DFT results

When perovskite SrTiO3 with 2 La for Sr and 2 Al for Ti in 8 formula units (one quasi-random cell, stress-free, space group Amm2, pseudocubic axes a ≤ b ≤ c) is calculated with PBEsol on r2SCAN+rVV10 geometries (remark: not checked against measurements), the average Born effective charge of La along the a axis is 4.31 e, the mean lanthanum dynamical effective charge along the b axis is 4.12 e, the ⟨Z*_cc⟩ of La is 4.12 e, the average Born effective charge of Sr along the a axis is 2.54 e, the mean strontium dynamical effective charge along the b axis is 2.64 e and the ⟨Z*_cc⟩ of Sr is 2.64 e.

We ran PBEsol on r2SCAN+rVV10 geometries on the perovskite compound LaAlO3 ((110) film at -2% biaxial strain, space group Imma, pseudocubic axes a ≤ b) (remark: not checked against measurements) and found that its average Born effective charge of La along the a axis is 4.49 e, its mean lanthanum dynamical effective charge along the b axis is 4.50 e, its ⟨Z*_cc⟩ of La is 4.37 e, its average Born effective charge of Al along the a axis is 2.90 e, its mean aluminum dynamical effective charge along the b axis is 2.91 e and its ⟨Z*_cc⟩ of Al is 2.89 e.